DFT results

With DD-PBE0 on HSE06 geometries, we obtain for a molybdenum interstitial in monoclinic hafnium oxide [P2$_1$/c] (charge +2, spin 1, about Ci symmetry, nucleus: Mo with 6 O at 2.05 to 2.37 Å and 2 Hf at 2.56 Å, part of the defect and with the most spin) (remark: the ground state is unsure) a net spin on the atom (in its Voronoi cell) of 1.547 electrons.

Calculations on interstitial C next to interstitial F in 4H-SiC [P63mc] (4H polytype, charge -2, spin 1/2, about Cs symmetry, nucleus: Si with 5 C at 1.86 to 1.95 Å, 1.87 Å from the atom with the most spin) with r2SCAN on HSE06 geometries yield a net spin on the atom (in its Voronoi cell) of -0.001 electrons.

Calculations on the complex formed by a silicon self-interstitial and germanium at a substitutional site in diamond cubic silicon (charge -1, spin 1/2, about Cs symmetry, nucleus: Si with 4 Si at 2.35 to 2.47 Å and 1 Ge at 2.53 Å, 2.53 Å from the atom with the most spin, mean of 2 alike) with PBEsol on HSE06 geometries (remark: probably depends on the cell's size; sensitive to the k-mesh) yield a net spin on the atom (in its Voronoi cell) of 0.020 electrons.

With HSE06 hybrid DFT, we obtain for a silicon vacancy in beta-silicon nitride [P6$_3$/m] (charge -1, spin 1/2, about C1 symmetry, nucleus: Si with 4 N at 1.69 to 1.74 Å, 1.69 Å from the atom with the most spin) a net spin on the atom (in its Voronoi cell) of 0.011 electrons, a net s spin on the atom (in its PAW sphere) of -0.003 electrons, a net p spin on the atom (in its PAW sphere) of -0.004 electrons and a net d spin on the atom (in its PAW sphere) of 0.010 electrons.

Calculations on a nitrogen interstitial in alpha-quartz silica (charge -2, spin 1/2, about C1 symmetry, nucleus: Si with 4 O at 1.58 to 1.63 Å, 4.13 Å from the atom with the most spin) with PBEsol on HSE06 geometries (remark: this charge is never the stable one) yield a net spin on the atom (in its Voronoi cell) of 0.000 electrons.